[DFT-LDA] Sr-Au-Zn compound SrAuZn3 (I4mm, #107), B_i[0] center, 25-atom host supercell, chemical potentials taken from the elemental phases (remark: doubtful: it includes the strain energy of another functional's geometry): formation energy E_f = 1.46 eV
[PET-OMat-S (machine-learned potential)] La-Au-Ga compound La2AuGa7 (P-4m2, #115), Vac_La[0] center, 30-atom host supercell, chemical potentials taken from the elemental phases: formation energy E_f = 3.03 eV